Simulation summary

crystal  space group  case  method  remark  result
monoclinic Pb3CdSSe3  Cm, #8  -  r2SCAN meta-GGA  -  hole mass (harmonic mean over directions) 0.265 m_e
trigonal Ga4Al2P3Sb3  P3m1, #156  neutral missing aluminum atom (next to 3 P and 1 Sb), 36-atom supercell, referenced to the pure elements  TM  doubtful: it includes the strain energy of another functional's geometry  formation energy 2.76 eV
hexagonal V3Pd4  P6/mmm, #191  neutral missing vanadium atom, 28-atom host supercell  r2SCAN meta-GGA  -  mean outward shift of the defect site's first shell of neighbours -0.038 Å; largest shift of a host atom 0.175 Å
monoclinic Li4Ca2MgSi2N6  C2/m, #12  bismuth replacing silicon, substituted fraction x = 1/4  vdW-DF-cx  -  net spin moment of the cell 1 μB; largest spin moment on one atom 0.242 μB